Calculated properties

K₂MnO₂ (C222₁); DFT (r2SCAN); largest site-resolved magnetic moment 3.17 μB; magnetization 0.00 T; magnetic energy difference ΔE = E_other − EFM (lowest-energy other order) -164 meV per magnetic atom
Sr₂TaNbO₆ (P4/mcc); DFT (r2SCAN) (remark: the magnetic order is undecided); largest site-resolved magnetic moment 0.07 μB; magnetization 0.01 T; abs((N_↑ − N_↓)/(N_↑ + N_↓)) at EF 1 %; magnetic energy difference ΔE = E_other − EFM (lowest-energy other order) -2 meV per magnetic atom
PbVO3 (P4/nmm); DFT (r2SCAN); largest site-resolved magnetic moment 0.68 μB; magnetization 0.00 T; magnetic energy difference ΔE = E_other − EFM (lowest-energy other order) -3.4 meV per magnetic atom
Mn(OH)Cl (Pnma); r²SCAN+U+rVV10; largest site-resolved magnetic moment 4.20 μB; magnetization 0.00 T; magnetic energy difference ΔE = E_other − EFM (lowest-energy other order) -4 meV per magnetic atom
Mn₇O₁₂ (C2/m); DFT (PBE); largest site-resolved magnetic moment 3.52 μB; magnetization 0.28 T; magnetic energy difference ΔE = E_other − EFM (lowest-energy other order) -123 meV per magnetic atom
Fe(OH)Cl (Cc); r²SCAN+U; largest site-resolved magnetic moment 3.46 μB; magnetization 0.00 T; magnetic energy difference ΔE = E_other − EFM (lowest-energy other order) -1 meV per magnetic atom
Al₅CrO₆(OH)₆ (Pm); r²SCAN+U; largest site-resolved magnetic moment 2.42 μB; magnetization 0.00 T; magnetic energy difference ΔE = E_other − EFM (lowest-energy other order) -2 meV per magnetic atom
Hf₂Zr₄BeGa₃ (Amm2); DFT (r2SCAN); largest site-resolved magnetic moment 0.37 μB; magnetization 0.19 T; abs((N_↑ − N_↓)/(N_↑ + N_↓)) at EF 14 %; magnetic energy difference ΔE = E_other − EFM (lowest-energy other order) 8 meV per magnetic atom
Mg₂Ni₃CoO₆ (C2/m); r²SCAN+U; largest site-resolved magnetic moment 2.57 μB; magnetization 0.31 T; magnetic energy difference ΔE = E_other − EFM (lowest-energy other order) -48 meV per magnetic atom
Rb₃Gd₅O₉ (P3m1); DFT (r2SCAN); largest site-resolved magnetic moment 6.87 μB; magnetization 0.00 T; magnetic energy difference ΔE = E_other − EFM (lowest-energy other order) -4 meV per magnetic atom
K₃Mg₂Cr₂F₁₂ (C2/c); r²SCAN+U (remark: the magnetic order is undecided); largest site-resolved magnetic moment 2.85 μB; magnetization 0.32 T; abs((N_↑ − N_↓)/(N_↑ + N_↓)) at EF 100 %; magnetic energy difference ΔE = E_other − EFM (lowest-energy other order) 2 meV per magnetic atom
CrOF (P4₂/mmc); r²SCAN+rVV10; largest site-resolved magnetic moment 2.37 μB; magnetization 0.00 T; magnetic energy difference ΔE = E_other − EFM (lowest-energy other order) -31 meV per magnetic atom